the product complex of the gas-phase protolysis Ru(C2H5)Cp(CO)2 + CH3CH2OH → Ru(CH3CH2O)(C2H5)(CO)2 + CpH, singlet; PBE0-D3(BJ)//ωB97X-D3(BJ) (remark: not checked against measurements); enthalpy relative to the separated reactants at 298 K: 102.9 kJ/mol
rutile-phase GeO$_2$ (space group P42/mnm) with 3.12% of the O atoms replaced by Cl (2.2×10²¹ cm⁻³), regularly spaced neutral dopants, constrained to the pristine r2SCAN cell, no SO coupling; TASK on r²SCAN geometries (remark: not checked against measurements); number of free electrons per dopant atom: 1
amorphous-phase InGaZnO$_4$, Zn atom (neighbours O at 1.94 and 2.01 Å; H at 1.61 Å; nearest metal Ga at 2.76 Å; 1.61 Å from the defect) at an O vacancy with one H 2.2 Å away (charge -1; as H on metal; the missing O was bonded to 1 Ga and 2 Zn; the metals nearest to the vacant site are Zn at 1.6 Å, Ga at 1.7 Å, Zn at 1.7 Å, Zn at 2.7 Å and Zn at 3.3 Å); LAK on r²SCAN geometries (remark: such values missed their lab check; a learned potential made the glass; it may ionize in a larger cell; metals trap two of the electrons, and in HSE06 such forms are almost never as stable as charge +1); C_Q(⁶⁷Zn): 23.1 MHz; asymmetry η$_Q$ of the quadrupole coupling tensor: 0.80
initially clean Mo(100) with 1.3 Cl atoms added per nm², recoil ejection of Cl from the surface, 4.892 eV primary knock-on atom Cl in the topmost position, 2 Cl–Mo bonds to the slab, directed along the normal toward vacuum, 0.79 nm² cell, 0 K, one simulation; r²SCAN molecular dynamics (remark: the fragment may still share charge with the slab where its flight was stopped); surface-normal KE of Cl (t = 10.19 fs): 4.20 eV; surface-normal KE of Cl (t = 22.19 fs): 3.11 eV; surface-normal KE of Cl (t = 36.3 fs): 2.20 eV; surface-normal KE of Cl (t = 50.09 fs): 1.65 eV; surface-normal KE of Cl (t = 69.33 fs): 1.23 eV
wurtzite-type AlN with lithium substituted on 4.17% and tantalum on 4.17% of the cation sites, zero stress, single Al$_{44}$Li$_2$Ta$_2$N$_{48}$ SQS, lowest-energy unconstrained switching path found, 48 f.u. reversed; HSE06 on r²SCAN+rVV10 geometries; theoretical energy gap (at the transition state): 3.5 eV
Ni-terminated δ-Ni$_2$Si(100) with Rh substituted for one Ni atom 0.7 Å below the surface, crystal axes b, a, c in order of increasing length; BEEF-vdW on rescaled rev-vdW-DF2 geometries (remark: the same calculation in rev-vdW-DF2 missed its lab check on pure metals); E$_{segr}$ from a like site at 3.8 Å depth to this site (negative if exothermic): 0.01 eV
adsorbate-free Ge(100) reconstructed p(2×2) with buckled dimers, reaction Sn(NMe2)4 → Sn(NMe2)3* + NMe2* (dissociative adsorption), 1.28 nm² supercell; r²SCAN+rVV10; change in zero-point energy from the separated reactants to the product: 0.02 eV
cubic Y$_2$O$_3$ (Ia-3, cubic), complex formed by a Ca dopant on an Y site and a Zr dopant on an Y site, charge +1, spin 1/2, on the Y site with 6 O at a mean 2.28 Å and the Y site with 6 O at a mean 2.28 Å, about C1 symmetry, nucleus: O with 3 Y at 2.30 to 2.54 Å and 1 Ca at 2.50 Å, with the most spin; HSE06; isotropic hyperfine interaction with the oxygen-17 nucleus: -36.1 MHz; anisotropic part b of the ¹⁷O hyperfine interaction (A∥ = a$_{iso}$ + 2b): -116 MHz; C$_Q$(¹⁷O): -15.0 MHz; asymmetry of the EFG tensor: 0.06; integrated spin magnetization in the atom's Voronoi volume: 0.798 electrons; s-orbital spin population in the atom's PAW sphere: 0.010 electrons